According to DFT (PBEsol), Au₃HfHgLi (Cm) (remark: doubtful: the cell and its end members may not have kept one structure) has a ΔE_mix vs. C2/m HfAu₄Hg and C2/m HfLi₄Hg of -137.3 meV/atom.